Calculated properties

[DFT-HSE06] wurtzite AlN, Mo_Al: minimum Mo–N interatomic distance in charge state 0 = 2.04 Å, off-centre displacement of the Mo atom at charge 0 = 0.15 Å, minimum Mo–N interatomic distance in charge state -1 = 2.09 Å, off-centre displacement of the Mo atom at charge -1 = 0.11 Å, minimum Mo–N interatomic distance in charge state -2 = 2.16 Å, off-centre displacement of the Mo atom at charge -2 = 0.19 Å
[HSE06-D3(BJ)//r2SCAN+rVV10] Si(100)-(2×1), with one H on each dimer atom, etch step (*Si)2(*SiH)Si(OH) + H2O2(g) → (*Si)2Si(OH)2 + *SiH(OH) (H2O2 breaking the Si-Si dimer bond), 1.18 nm² cell (remark: not checked against measurements): ΔE_ads before reaction (negative if bound) = -0.39 eV, ΔE from the separated reactants to the product = -5.41 eV
[rev-vdW-DF2//r2SCAN+rVV10] (100) LiF, reaction Li(CO)2* + F* → Li vacancy + LiF(CO)2(g) at a top Li atom (originally bonded to 5 F), surface area of 1.18 nm² per cell (remark: not checked against measurements; a state may be metastable): etch product desorption energy = 1.72 eV
[ωB97X-D3(BJ)] gaseous MoF2, name: molybdenum difluoride: ω_harm (mode 1 of 3, numbered by increasing wavenumber) = 134 cm-1, ω_harm (mode 2 of 3, numbered by increasing wavenumber) = 637 cm-1, ω_harm (mode 3 of 3, numbered by increasing wavenumber) = 669 cm-1
[r2SCAN on r2SCAN+rVV10 geometries] free-standing slab model of the anatase (I41/amd) TiO2 (112) surface containing 4 cation layers, nothing adsorbed on either face (remark: not checked against measurements; these methods wrongly put other TiO2 phases below rutile): relative energy with respect to the bulk rutile phase (P42/mnm) = 402.2 meV per cation, E_bulk(parent crystal) − E_bulk(rutile, P42/mnm) = -42.5 meV per cation
[transition-state theory on ωB97M-V//r2SCAN+rVV10] amorphous Si3N4 with surface densities of 4.3 NH2 and 4.3 NH per nm², imidazole adsorbed, A = 1.16 nm² per cell (remark: not checked against measurements; one patch of a glass that a learned potential made; the slab has a lower form): activation energy of non-dissociative desorption at 250 °C (Arrhenius) = 0.84 eV, log10 k_des (k_des in s⁻¹) for desorption of the intact molecule at 150 °C = 7.1, log10 k_des (k_des in s⁻¹) for desorption of the intact molecule at 250 °C = 9.1, log10 k_des (k_des in s⁻¹) for desorption of the intact molecule at 350 °C = 10.3, log10 k_des (k_des in s⁻¹) for desorption of the intact molecule at 450 °C = 11.3
[RPBE//rev-vdW-DF2] AlF(ads) on Rh(211) (remark: the same calculation in rev-vdW-DF2 missed its lab check on binding energies): adsorption free energy in the harmonic approximation at 200 °C and 10 Pa = -2.22 eV, adsorption free energy in the harmonic approximation at 300 °C and 10 Pa = -1.99 eV, adsorption free energy in the harmonic approximation at 400 °C and 10 Pa = -1.76 eV
[DD-RSH-CAM] wurtzite ZnO (P63mc), interstitial Ru (remark: a lower state may be missing; less sure for a partly filled d or f shell; the host's gap may be too wide; this method missed its lab check): charge-state transition level (3+/2+) referenced to the VBM = 1.93 eV, charge-state transition level (3+/2+) under the CBM = 2.01 eV